DFT results

Calculations on La incorporated on the Hf sublattice in monoclinic HfO2 (N↑ − N↓ equivalent to 1 μB at q = 0 and 0 μB at q = -1) with DD-r2SCAN (remark: from an extrapolated curve; such values missed their lab check) yield a relaxation energy (charge 0, from the geometry of charge -1) of 1.22 eV and a Huang Rhys factor (charge 0, from the geometry of charge -1) of 39.